Simulation summary

Within r²SCAN ΔSCF, Be substituting for Al complexed with Te substituting for As (Be_{Al}–Te_{As}) in zinc blende AlAs (charge 0, atom: Be with 3 As at 2.27 Å and 1 Te at 2.54 Å, part of the defect) (remark: such values missed their lab check, which had only other elements; one k-point can split like atoms by about 0.3 eV; functionals differ on Be's initial-state shifts) is found to have an initial-state Be 1s binding-energy shift with respect to the Be_Al defect with charge -1 of 0.50 eV. Within r²SCAN ΔSCF, interstitial H in wurtzite BeO [P63mc] (charge -1, atom: Be with 4 O at 1.58 to 1.67 Å, 3.2 Å from the defect) (remark: such values missed their lab check, which had only other elements; functionals differ on Be's initial-state shifts) is found to have an initial-state Be 1s binding-energy shift with respect to the pristine crystal of -0.74 eV and a screening contribution to the Be 1s binding-energy shift with respect to the pristine crystal of 0.00 eV.